hexagonal ordered Ba0.5Ca0.5Pt (No. 187); r²SCAN; wavelength of the reflectance dip: 540 nm; reflectivity at the dip wavelength: 28 %